Calculated properties

trigonal Ga6PAs5 [#157], tin dopant on an arsenic site (Sn_As) (site 2 of 2), 1 in 15 by DFT (r2SCAN) → unit-cell edge length a 6.904 angstrom, cell length c 6.573 angstrom, average of the 4 shortest interatomic distances from the doping site 2.562 angstrom, relative change in volume per atom 1.417 %